Computed values

We ran GAM on LaMoN3 [P2_1/m] and found that its average volume per atom is 17 Å^3/atom. When CsAuTeSe2 [C2/c] is calculated with DFT-r2SCAN, the average volume per atom is 35 Å^3/atom. We ran DFT-PBEsol on Sn2Cd3Se2Te3 [R-3m] (on the lattice of Sn2Ge3Se2Te3) and found that its DOS near E_F (about ±0.2 eV) is 0.218 states/eV per atom. We ran r2SCAN+D3(BJ) on A15 V3Pd (+2.25% shear, axes [001] and [110]) and found that its DOS near E_F (about ±0.2 eV) is 1.487 states/eV per atom, its total energy per atom referenced to zero strain is 1.487 meV atom⁻¹ and its shear stress component is 1.624 GPa. We ran HSE06+D3(BJ) on TiNb2S2Se4 [P3m1] and found that its DOS near E_F (about ±0.2 eV) is 0.431 states/eV per atom. When Li2CrI4 [C2/m] is calculated with DFT-PBEsol, the formation enthalpy is -1.0 eV atom⁻¹. We ran DFT-r2SCAN on Ag2CoSnS4 [I-4] (-1% biaxial strain in the (001) plane) and found that its magnetic moment is 0.0 μB/atom. We ran DFT-HSE06 on Ag2GeTe3 [Cmc21] (-1.5% biaxial strain in the (100) plane) and found that its computed min. direct gap is 0.766 eV, its total energy per atom referenced to zero strain is 2.992 meV atom⁻¹ and its average in-plane stress (tensile positive) is -0.977 GPa. We ran DFT-HSE06 on Rh2CoBi [I4/mmm] (parallel (FM) spin order) and found that its magnetic moment is 0.6 μB/atom. When SrO2 [I4/mmm] (pressure: 12 GPa) is calculated with DFT (LDA), the hole effective mass (harmonic mean over directions) is 2.158 m_e. When Ba2LaRuO6 [R-3] is calculated with r2SCAN0, the magnetic moment is 0.3 μB/atom. We ran r2SCANh on K2SrZn2Se3S [P1] (P1 order with 44% unlike pairs) and found that its computed energy gap is 2.7 eV. When FrCrS2 [R-3m] (spins tetrahedral) is calculated with DFT-PBEsol, the average distance from each atom to its closest neighbor is 2.682 Å. When Heusler MnNi2Sb [Fm-3m] is calculated with PET-OMat-S (machine-learned potential), the frequency of the lowest Γ-point optical mode (negative values denote imaginary frequencies) is 124.4 1/cm. We ran DFT-r2SCAN on AgGaSe2O8 [C2/m] (+3.6% uniaxial strain along [001]) (remark: doubtful: two programs disagree under PBEsol) and found that its hole effective mass (harmonic mean over directions) is 4.303 m_e. We ran SG4 on C2H8CdI2N4S2 [P2_1/c] and found that its hole effective mass (harmonic mean over directions) is 1.334 m_e. When ordered FePd6Zn0.5Hg0.5 [I4/mmm] (ferromagnetic configuration) is calculated with SOGGA11, the DOS near E_F (about ±0.4 eV) is 0.899 states/eV per atom, the electron spin polarization in an energy window around E_F is -16.34 % and the largest local magnetic moment (spin contribution) is 3.168 μ_B. We ran evGW0@r2SCAN on BaAl2ZrO6 [P4/mmm] and found that its computed energy gap is 3.2 eV. We ran r2SCAN+D3(BJ) on TaS2 [R-3m] (pressure: 1 GPa) and found that its computed energy gap is 0.0 eV. When Cd5Hg2Se2Te5 [R3m] is calculated with DFT-r2SCAN, the formation enthalpy is -0.5 eV atom⁻¹. When Zn3BeN2O [P4/mmm] is calculated with PBEsol+U, the average volume per atom is 10 Å^3/atom. We ran r2SCAN+rVV10 on Li3Ag2Cu [Amm2] (-3% equibiaxial strain in (001), other strain components zero) and found that its DOS near E_F (about ±0.2 eV) is 0.298 states/eV per atom, its total energy per atom referenced to zero strain is 11.26 meV atom⁻¹ and its average in-plane stress (tensile positive) is -4.283 GPa. We ran DFT-PBEsol on Co2Pt2Cu3 [C2/m] (ε_biax = -0.75% in the (001) plane) and found that its computed energy gap is 0.0 eV. We ran PBEsol+DMFT on La3Fe2O3P2 [I4/mmm] (+3% shear, axes [100] and [001]) and found that its max. long-lived d moment (PM state) is 0.232 μ_B, its maximum equal-time d-shell moment is 1.569 μ_B and its effective mass enhancement is 1.265.